{"formula": "an isolated pair of neutral Hf atoms", "case": "lowest electronic state found, spin-unrestricted", "xc": "scalar-relativistic LDA", "remark": "unlike r2SCAN's", "difference between the numbers of majority- and minority-spin electrons at 0.45 Å": 2, "difference between the numbers of majority- and minority-spin electrons at 1.4 Å": 2, "difference between the numbers of majority- and minority-spin electrons at 1.5 Å": 2, "difference between the numbers of majority- and minority-spin electrons at 1.6 Å": 2}
{"formula": "isolated system of one neutral calcium atom and one neutral lutetium atom", "case": "spin-polarized (unrestricted), lowest state found", "xc": "scalar-relativistic r²SCAN", "difference between the numbers of majority- and minority-spin electrons at 2.2 Å": 3, "difference between the numbers of majority- and minority-spin electrons at 2.4 Å": 3, "difference between the numbers of majority- and minority-spin electrons at 2.6 Å": 3}
{"formula": "isolated system of one neutral lithium atom and one neutral bromine atom", "case": "spin-polarized (unrestricted), lowest state found", "xc": "scalar-relativistic Hartree-Fock", "remark": "unlike r2SCAN's", "difference between the numbers of majority- and minority-spin electrons at 0.125 Å": 2}
{"formula": "isolated system of one neutral boron atom and one neutral manganese atom", "case": "spin-polarized (unrestricted), lowest state found", "xc": "scalar-relativistic MP2", "remark": "less sure, as one determinant describes the pair poorly; unlike r2SCAN's", "difference between the numbers of majority- and minority-spin electrons at 1.5 Å": 0.00}